- ordered In0.5Al0.5As0.75Sb0.25 (space group R3m): SG4 (remark: without LO-TO splitting) highest optical phonon frequency at Γ 346 cm⁻¹
- AgTlGeF6 (space group P312): SevenNet-0 (machine-learned potential) (remark: without LO-TO splitting) highest optical phonon frequency at Γ 535 cm⁻¹
- Ga2S2Te (space group I41md), -3% uniaxial strain along [100]: PBEsol (remark: without LO-TO splitting) highest optical phonon frequency at Γ 380 cm⁻¹
- beta-GaS, uniaxial strain ∥ [11-20]: +2%: HSE06+D3 (remark: without LO-TO splitting) highest optical phonon frequency at Γ 364 cm⁻¹; vs experiment: unstrained GaS (β, P63/mmc): highest zone-centre phonon 359.9 cm⁻¹ (298 K, A1g mode, Raman)
- ordered Al0.5Sc0.5N (space group C2/m), ε_biax = -3% in the (100) plane: r2SCAN (remark: without LO-TO splitting) highest optical phonon frequency at Γ 830 cm⁻¹
- GeCl3 (space group R-3): r2SCAN+D3(BJ) (remark: without LO-TO splitting) highest optical phonon frequency at Γ 429 cm⁻¹
- Cs2SbOCl5 (space group I4mm): HSE06 (remark: without LO-TO splitting) highest optical phonon frequency at Γ 785 cm⁻¹
- Au4PdY (space group R3m): PET-MAD-S 1.6 (machine-learned potential) (remark: without LO-TO splitting) highest optical phonon frequency at Γ 248 cm⁻¹